DFT results

## cubic Cu4 Rh1 Zn1 (#216)
DFT (PBEsol) results
lowest zone-center optical phonon frequency (negative if imaginary): 50.60 cm⁻¹
λe-ph: 0.295
electronic mean free path at T = 300 K: 8.150 nm

## trigonal Al1 Si2 Y1 (#164)
DFT (PBEsol) results
lowest zone-center optical phonon frequency (negative if imaginary): 98.23 cm⁻¹
ρab (phonon-limited, 300 K): 18.07 μΩ cm
phonon-limited resistivity along the c axis at 300 K: 71.24 μΩ cm
λe-ph: 0.341
electronic mean free path at T = 300 K: 9.824 nm

## rhombohedral Ag2 Cd1 Cl6 Ge1 (#146), on the lattice of Ag2PbGeCl6
DFT (PBEsol) results
lowest zone-center optical phonon frequency (negative if imaginary): 21.52 cm⁻¹
⟨ε∞⟩: 4.518
directionally averaged long-wavelength refractive index: 2.126

## 1T-hafnium disulfide, +1.5% biaxial strain in the (0001) plane
rev-vdW-DF2 results
lowest zone-center optical phonon frequency (negative if imaginary): 144.1 cm⁻¹
lattice thermal conductivity at 300 K, averaged over x, y and z: 10.54 W m⁻¹ K⁻¹
lattice thermal conductivity perpendicular to the c axis at 300 K: 14.52 W m⁻¹ K⁻¹
κL,c(300 K): 2.588 W m⁻¹ K⁻¹
lattice thermal conductivity (κxx + κyy + κzz)/3 at 300 K with one isotope per element: 10.60 W m⁻¹ K⁻¹

## rhombohedral Mg2 Se1 Te1 (#166)
DFT-LDA results
lowest zone-center optical phonon frequency (negative if imaginary): 80.31 cm⁻¹

## orthorhombic Bi1 In2 S6 Sb1 (#31), +1.5% biaxial strain in the (100) plane, other dimensions held
r2SCAN meta-GGA results
lowest zone-center optical phonon frequency (negative if imaginary): 21.15 cm⁻¹

## tetragonal Br1 F1 Rb1 (#139), on the lattice of RbIF
PET-MAD-S 1.6 (machine-learned potential) results
lowest zone-center optical phonon frequency (negative if imaginary): 47.11 cm⁻¹

## hexagonal Ni3 Sn1 (#194), -0.8% biaxial strain in the (10-10) plane
DFT (PBEsol) results
lowest zone-center optical phonon frequency (negative if imaginary): 102.5 cm⁻¹

## Li2TlSbBr6 (R-3)
HSE06 hybrid DFT results
lowest zone-center optical phonon frequency (negative if imaginary): 27.29 cm⁻¹

## orthorhombic Al1 As2 In4 Sb3 (#44)
DFT (PBEsol) results
lowest zone-center optical phonon frequency (negative if imaginary): 32.10 cm⁻¹
lattice thermal conductivity at 300 K, averaged over x, y and z: 7.328 W m⁻¹ K⁻¹
lattice thermal conductivity (κxx + κyy + κzz)/3 at 300 K with one isotope per element: 7.349 W m⁻¹ K⁻¹

## monoclinic Pb3 Te4 Zn1 (#12)
DFT (PBEsol) results
lowest zone-center optical phonon frequency (negative if imaginary): 34.76 cm⁻¹

## tetragonal Au1 Rh2 Zr1 (#123), on the lattice of ZrRh2Cu
r2SCAN meta-GGA results
lowest zone-center optical phonon frequency (negative if imaginary): 144.6 cm⁻¹

## CuC2NH2Br (P-1), -2.4% biaxial strain in the (010) plane
HSE06+D3(BJ) results
lowest zone-center optical phonon frequency (negative if imaginary): 44.83 cm⁻¹

## Ti5Ru (Cmmm), +1% uniaxial strain along [100]
DFT (PBEsol) results
lowest zone-center optical phonon frequency (negative if imaginary): 113.8 cm⁻¹

## orthorhombic Al3 Ga1 In1 Sb5 (#44)
PET-OMat-S (machine-learned potential) results
lowest zone-center optical phonon frequency (negative if imaginary): 39.37 cm⁻¹

## trigonal Ba1 O6 Pb1 S1 (#149)
WC results
lowest zone-center optical phonon frequency (negative if imaginary): 64.67 cm⁻¹

## monoclinic Ag1 Cu1 Y1 (#12)
MACE-MPA-0 (machine-learned potential) results
lowest zone-center optical phonon frequency (negative if imaginary): 80.58 cm⁻¹

## trigonal Hf2 S1 Se5 Zr1 (#156)
HSE06+D3(BJ) results
lowest zone-center optical phonon frequency (negative if imaginary): 23.59 cm⁻¹

## rhombohedral Bi1 Li1 Mg1 (#166)
PET-OMat-S (machine-learned potential) results
lowest zone-center optical phonon frequency (negative if imaginary): 32.88 cm⁻¹

## HfCu4Pt (F-43m)
DFT (PBEsol) results
lowest zone-center optical phonon frequency (negative if imaginary): 102.8 cm⁻¹

## trigonal palladium ditelluride (#164), -1% uniaxial strain along [11-20]
HSE06 hybrid DFT results
lowest zone-center optical phonon frequency (negative if imaginary): 62.94 cm⁻¹

## tetragonal Mg1 Ru1 Sc2 (#123)
r2SCAN meta-GGA results
lowest zone-center optical phonon frequency (negative if imaginary): 137.4 cm⁻¹

## trigonal Hf1 Se3 Te3 Zr2 (#156), at 3 GPa
r2SCAN+D3(BJ) results
lowest zone-center optical phonon frequency (negative if imaginary): 26.91 cm⁻¹

## trigonal S5 Se1 Sn2 Zr1 (#156), on the lattice of TiSn2S5Se
r2SCAN+D3(BJ) results
lowest zone-center optical phonon frequency (negative if imaginary): 25.27 cm⁻¹